With r2SCAN meta-GGA, we obtain for the recoil ejection of SiBr from the surface of H-capped Si(111) (one H per first-layer Si) functionalized with 7.8 Br per nm² by displacement of H (center-of-mass impulse on SiBr along the outward normal, with its Si atom 2.23 Å below the highest atom and 3 Si-Si bonds to the substrate, cell area 1.15 nm², T = 0 K) a pre-kick average length of its Si-Si surface bonds of 2.35 Å, a Si-Br bond length within the group before the kick of 2.23 Å and a Σq_Bader of the group before the kick of 0.03 e.